First-principles data

Crystal  Space group  System  Method  Result
O$_2$Ru$_2$S$_4$Sr  C2  -  DFT-r2SCAN  electronic DOS in a window of about ±0.2 eV centered on the Fermi energy 0.483 states/eV per atom
InZrTe  P4/nmm  -  DFT (LDA)  electronic DOS in a window of about ±0.2 eV centered on the Fermi energy 0.586 states/eV per atom
TaW2Nb  C2/m  -  WC  electronic DOS in a window of about ±0.2 eV centered on the Fermi energy 0.750 states/eV per atom; Fermi velocity averaged over the Fermi surface 6.207 10⁵ m/s
Mg2NbAg3  P4/mmm  -  DFT-r2SCAN  electronic DOS in a window of about ±0.2 eV centered on the Fermi energy 0.466 states/eV per atom; polarization-averaged intraband plasma energy 6.063 eV; ħω_p,ab 6.723 eV; Drude plasma energy ħω_p along the c axis 4.459 eV; orientationally averaged ρλ figure of merit 10.75 10⁻¹⁶ Ω m²; product of resistivity and electron mean free path in the ab plane 8.959 10⁻¹⁶ Ω m²
Au$_3$CuLa$_2$  Pmm2  -  EV93  electronic DOS in a window of about ±0.2 eV centered on the Fermi energy 0.721 states/eV per atom
Ge$_3$NiPd$_2$Ti$_3$  Amm2  +1.5% axial strain in the [100] direction  r2SCAN+SOC  electronic DOS in a window of about ±0.2 eV centered on the Fermi energy 0.510 states/eV per atom; strain energy per atom 1.505 meV/atom; axial stress under uniaxial loading (tensile positive) 2.181 GPa
W5Mo  P4/mmm  -  r2SCAN-L  electronic DOS in a window of about ±0.2 eV centered on the Fermi energy 0.470 states/eV per atom
A15 Nb$_3$Rh  -  -2% biaxial strain parallel to (111)  DFT-r2SCAN  electronic DOS in a window of about ±0.2 eV centered on the Fermi energy 0.684 states/eV per atom; strain energy per atom 12.87 meV/atom; average in-plane normal stress (+ tensile, − compressive) -6.169 GPa
CuInGe  F-43m  -  DFT (LDA)  electronic DOS in a window of about ±0.2 eV centered on the Fermi energy 0.257 states/eV per atom; Fermi velocity averaged over the Fermi surface 9.461 10⁵ m/s
ZrRhPt  P63/mmc  -  DFT-PBEsol  electronic DOS in a window of about ±0.2 eV centered on the Fermi energy 0.603 states/eV per atom; Hill-averaged shear modulus G$_H$ 54.26 GPa; VRH Young's modulus 150.3 GPa; C$_{11}$ 326.6 GPa; C$_{12}$ 201.9 GPa; C$_{13}$ 128.8 GPa
Al$_2$CuTi$_3$  Pm  -  HSE12+SOC  electronic DOS in a window of about ±0.2 eV centered on the Fermi energy 0.315 states/eV per atom
SiVZr  P4/nmm  keeping the NbVSi lattice  DFT-PBEsol  electronic DOS in a window of about ±0.2 eV centered on the Fermi energy 0.435 states/eV per atom; polarization-averaged intraband plasma energy 3.964 eV; ħω_p,ab 4.275 eV; Drude plasma energy ħω_p along the c axis 3.255 eV; orientationally averaged ρλ figure of merit 14.27 10⁻¹⁶ Ω m²; product of resistivity and electron mean free path in the ab plane 12.37 10⁻¹⁶ Ω m²
GaPtZr  P6$_3$/mmc  uniaxial strain ∥ [11-20]: +1.5%, transverse dimensions constant  r2SCAN+SOC  electronic DOS in a window of about ±0.2 eV centered on the Fermi energy 0.556 states/eV per atom; strain energy per atom 3.562 meV/atom; axial stress under uniaxial loading (tensile positive) 4.330 GPa
AgAl$_5$Ti  P4/mmm  -  optB86b-vdW  electronic DOS in a window of about ±0.2 eV centered on the Fermi energy 0.382 states/eV per atom
CuTiW  P4/nmm  +1.2% biaxial strain parallel to (110)  LAK  electronic DOS in a window of about ±0.2 eV centered on the Fermi energy 0.479 states/eV per atom
S$_3$SnTeZr  P3m1  -  DFT (LDA)  electronic DOS in a window of about ±0.2 eV centered on the Fermi energy 0.167 states/eV per atom
TaNb2W3  Amm2  -  DFT-r2SCAN  electronic DOS in a window of about ±0.2 eV centered on the Fermi energy 0.673 states/eV per atom; orientationally averaged ρλ figure of merit 7.660 10⁻¹⁶ Ω m²
Mg$_2$NbZn$_3$  P4/mmm  -  AM05  electronic DOS in a window of about ±0.2 eV centered on the Fermi energy 0.410 states/eV per atom
ZrWGeS6  P3m1  -  DFT-HSE06  electronic DOS in a window of about ±0.2 eV centered on the Fermi energy 0.136 states/eV per atom
TiWS3Se  P3m1  -  HSE06+D3(BJ)  electronic DOS in a window of about ±0.2 eV centered on the Fermi energy 0.189 states/eV per atom; Hill-averaged shear modulus G$_H$ 41.40 GPa; VRH Young's modulus 102.7 GPa; C$_{11}$ 215.9 GPa; C$_{12}$ 59.75 GPa; C$_{13}$ 12.75 GPa
Cr6S  P-31m  -  GAM  electronic DOS in a window of about ±0.2 eV centered on the Fermi energy 1.177 states/eV per atom; Hill-averaged shear modulus G$_H$ 78.78 GPa; VRH Young's modulus 209.3 GPa; C$_{11}$ 320.6 GPa; C$_{12}$ 146.8 GPa; C$_{13}$ 154.1 GPa
HfNiRuZn  Pmmm  -  optPBE-vdW  electronic DOS in a window of about ±0.2 eV centered on the Fermi energy 0.208 states/eV per atom; Fermi velocity averaged over the Fermi surface 4.404 10⁵ m/s
IrSrZn$_2$  R3m  -  DFT-PBEsol  electronic DOS in a window of about ±0.2 eV centered on the Fermi energy 0.481 states/eV per atom; Fermi velocity averaged over the Fermi surface 4.336 10⁵ m/s; Hill-averaged shear modulus G$_H$ 25.96 GPa; VRH Young's modulus 69.11 GPa; C$_{11}$ 149.4 GPa; C$_{12}$ 85.44 GPa
alpha-AuTi  -  +0.8% axial strain in the [001] direction  HISS  electronic DOS in a window of about ±0.2 eV centered on the Fermi energy 0.347 states/eV per atom; Fermi velocity averaged over the Fermi surface 6.414 10⁵ m/s